Calculated properties

We ran r2SCAN on a (001) slab of ordered Ba0.75Sr0.25 (Cmcm) (3.4 Å thick) and found that its density of electronic states g(E) within roughly 0.2 eV on either side of the Fermi level is 2.680 states/eV per atom.